Calculated properties

Ca1 S2 (space group C2/c) by DFT (PBEsol) (remark: doubtful) -> ε_∞ (isotropic average) 7.583, mean long-wavelength refractive index 2.754
Rb3ClI2 (space group P-3m1) by DFT (PBEsol) -> m_e* 0.35 m₀